1. ordered Ge₀.₂₅Si₀.₇₅O₂ (Cmmm, #65): PBE+D3(BJ) hole mass (harmonic mean over directions) 1.289 m_e
2. CaGa2As2 (R-3m), +2% uniaxial strain along [11-20]: GGA-PBE energy relative to the unstrained cell 2.477 meV/atom, uniaxial stress, positive in tension 1.735 GPa
3. Cs2NaInCl6 (Fm-3m), +1.6% biaxial strain in the (001) plane, other dimensions held: GGA-PBEsol mean distance to the nearest neighbour 2.788 Å, shortest distance from Cl to its first shell of neighbours 2.515 Å, longest distance from Cl to its first shell of neighbours 2.802 Å
4. CrN₃W₂ (P-6m2, #187): r²SCAN (remark: not the ground state) magnetic moment 0.43 μB/atom
5. CuSb₂Sn₂ (P-3m1, #164), at 2 GPa: PET-MAD-S 1.6 (machine-learned potential) volume 23.5 Å³/atom
6. Au₂S₃Si (Cc, #9): GGA-PBE theoretical band gap 1.51 eV
7. OII-HfO₂, -2% biaxial strain in the (010) plane: GGA-PBE longest distance from Hf to its first shell of neighbours 2.279 Å, strain normal to the (010) plane 1.815 %
8. Ni2InGe (Fm-3m): MACE-MPA-0 (machine-learned potential) formation energy -0.03 eV/atom